Simulation summary

Q: What does r²SCAN give for the (100) surface of Ba2LaBiO6 (space group C2/m) (ending in 2 O over LaBi, from the bulk band edges)?
A: The ionization potential is 5.32 eV.

Q: What does r²SCAN give for the Ca2B2O5(10-4) surface (space group P2_1/c, monoclinic) (terminated by O over 2 O, from the bulk band edges)?
A: The ionization potential is 6.18 eV.

Task: estimate the r²SCAN result for the (211) surface of Li6O(PO4)Br (space group F-43m) (ending in Br (out of O2PBr) over Li, O and 2 Li, from the bulk band edges).
Answer: ionization potential 7.12 eV

Q: What does r²SCAN give for the ZnSiAsP(110) surface (space group I2_12_12_1, orthorhombic) (terminated by ZnSiAs2 over ZnSiP2, from the bulk band edges)?
A: The ionization potential is 5.39 eV.

Task: estimate the r²SCAN result for the (001) surface of GeSi3 (space group P-4m2) (ending in Ge over Si, from the bulk band edges).
Answer: ionization potential 4.93 eV

Q: What does HSE06 give for the rock-salt RbF(210) surface (terminated by RbF over RbF, from the bulk band edges)?
A: The ionization potential is 7.28 eV.

Q: What does HSE06 give for the MgHg2S3(110) surface (space group Cmc2_1, orthorhombic) (terminated by HgS over HgS, from the bulk band edges)?
A: The ionization potential is 5.87 eV.

Q: What does r²SCAN give for the Sr2SiO4(111) surface (space group Fddd, orthorhombic) (terminated by Sr over O, from the bulk band edges)?
A: The ionization potential is 3.39 eV.

Task: estimate the r²SCAN result for the (010) surface of SnGe3O8 (space group Immm) (ending in 2 O over SnGe3O4, from the bulk band edges).
Answer: ionization potential 8.34 eV

Task: estimate the HSE06 result for the Rb4CdBr6(01-12) surface (space group R-3c, rhombohedral) (terminated by Br over 2 Rb, from the bulk band edges).
Answer: ionization potential 7.27 eV

Task: estimate the r²SCAN+U result for the ZnMnSnF6(10-10) surface (space group P-31c, trigonal) (terminated by Zn (out of ZnMn) over a half-occupied layer of F, a half-occupied layer of F, Mn (out of ZnMn) and Sn2F4, from the bulk band edges).
Answer: ionization potential 6.20 eV

Task: estimate the HSE06 result for the (10-11) surface of NiAs2O6 (space group P-31m) (ending in O over O and As, from the bulk band edges).
Answer: ionization potential 9.18 eV

Task: estimate the HSE06 result for the (011) surface of K2NaGaP2 (space group Ibam) (ending in P over K, from the bulk band edges).
Answer: ionization potential 4.18 eV

Task: estimate the HSE06 result for the Ba2Cu3VS6(001) surface (space group C2/c, monoclinic) (terminated by Cu over S, from the bulk band edges).
Answer: ionization potential 4.93 eV

Q: What does r²SCAN give for the monoclinic SrNb2O6(012) surface (terminated by 2 O over SrO2, from the bulk band edges)?
A: The ionization potential is 6.53 eV.

Task: estimate the r²SCAN result for the Bi2Pt2O7 pyrochlore(100) surface (terminated by a half-occupied layer of Bi2Pt2 over O, from the bulk band edges).
Answer: ionization potential 4.52 eV